DFT results

Task: estimate the DFT-PBEsol result for AsVO4 (I4_1/a, tetragonal).
Answer: formation energy -1.65 eV per atom